Simulation summary

Compound & Symmetry & Functional & Mean Bader basin volume (Fe) [Å³] & Mean Bader basin volume (Co) [Å³] & Mean Bader basin volume (Zn) [Å³] \\
\hline
ZnCo$_2$Fe & P4/mmm & r2SCAN & 11.1 & 11.9 & 11.4 \\